DFT results

Formula  Space group  Functional  Result
AgPt12Mn3  No. 123  r2SCAN meta-GGA  PDOS(EF) of manganese 3d orbitals per eV per atom of Mn 0.23; PDOS(EF) of platinum 5d orbitals per eV per atom of Pt 0.82; PDOS(EF) of silver 4d orbitals per eV per atom of Ag 0.15
CsCuS4  P-1  r2SCAN+rVV10  hole effective mass mh* at 8° from [100] 1.3 m₀; m*h (20° off [011]) 3.5 m₀; m*h (8° off [01−1]) 7.2 m₀